DFT results

Formula, System, Theory, Remark, abs. face-to-face vacuum-level offset [eV], IP − IP_bare (each from the bulk valence band edge and averaged over both faces) [eV]
isolated slab with 5 metal-atom layers built from bulk P21/c HfO2 in the (111) orientation, "NH groups replacing surface oxygen one for one, 4 per 49 Å² on each face", r²SCAN+rVV10, not checked against measurements; sensitive to the arrangement of H, 0.01, -1.71